| compound | symmetry | functional | net magnetic moment excluding the Nd and Pm 4f moments [μB per formula unit] |
|---|---|---|---|
| Ce3Nd4PmN8 | R-3m | DFT (r2SCAN) | 0.00 |